Calculations on the initial uptake of (cyclopentadienyl)tris(dimethylamido)hafnium with no inhibitor on Cu(111) (bare) versus SiOCH, represented by methylated amorphous SiO2 with 2.8 Si–CH3 and 1.4 OH per nm² (precursor partial pressure 10 Pa) with transition-state theory on rev-vdW-DF2//r²SCAN+rVV10 (no better than guessing on published processes) (remark: this method missed its lab check on sticking probabilities; first steps on ideal surfaces, not a film's selectivity; one patch of a glass that a learned potential made; the slab may have a lower form; this approach missed its lab check on selectivity; uptake on Cu(111) may be too high) yield a log10 of the uptake selectivity for Cu(111) over SiOCH (ratio of rates) at 150 °C of -1.6, a log10 of the uptake selectivity for Cu(111) over SiOCH (ratio of rates) at 250 °C of -2.3 and a log10 of the uptake selectivity for Cu(111) over SiOCH (ratio of rates) at 350 °C of -2.1.